{"compound": "trigonal Ge2Ga2Se5", "space_group": "P-3m1, #164", "method": "rev-vdW-DF2", "electronic density of states near the Fermi level (within about 0.2 eV) [states/eV per atom]": 0.180}
{"compound": "Fe2GaP", "space_group": "P21", "system": "+4.5% biaxial strain in the (001) plane", "method": "DFT-PBE", "electronic density of states near the Fermi level (within about 0.2 eV) [states/eV per atom]": 0.667, "electron spin polarization in an energy window around EF [%]": -59.75, "largest local magnetic moment (spin contribution) [μ_B]": 1.109}
{"compound": "trigonal TiMnAsSb", "space_group": "P3m1, #156", "method": "DFT-PBE", "electronic density of states near the Fermi level (within about 0.2 eV) [states/eV per atom]": 0.689, "average Fermi velocity [10⁵ m/s]": 3.117, "electron spin polarization in an energy window around EF [%]": 9.46, "largest local magnetic moment (spin contribution) [μ_B]": 3.045}
{"compound": "rock-salt AlAs", "space_group": "Fm-3m, #225", "system": "+3% equibiaxial strain in (001), other strain components zero", "method": "DFT-PBE", "electronic density of states near the Fermi level (within about 0.2 eV) [states/eV per atom]": 0.431, "average Fermi velocity [10⁵ m/s]": 7.190, "ΔE vs. the undeformed cell [meV/atom]": 19.90, "average in-plane stress (tensile positive) [GPa]": 5.032}
{"compound": "TaS2", "system": "isolated sheet", "method": "DFT (LDA)", "electronic density of states near the Fermi level (within about 0.2 eV) [states/eV per atom]": 0.730}
{"compound": "cubic CdAgMg2", "space_group": "Fm-3m, #225", "system": "uniaxial strain ε = -1% along [111]", "method": "PBE+D4", "electronic density of states near the Fermi level (within about 0.2 eV) [states/eV per atom]": 0.273, "average Fermi velocity [10⁵ m/s]": 12.60}
{"compound": "trigonal GePbCSn", "space_group": "P3m1, #156", "system": "+3% equibiaxial strain in (0001), other strain components zero", "method": "DFT-PBEsol", "remark": "doubtful", "electronic density of states near the Fermi level (within about 0.2 eV) [states/eV per atom]": 0.252, "average Fermi velocity [10⁵ m/s]": 3.513}
{"compound": "orthorhombic GaAlCu6", "space_group": "Pmm2, #25", "method": "PBEsol+D3", "electronic density of states near the Fermi level (within about 0.2 eV) [states/eV per atom]": 0.321}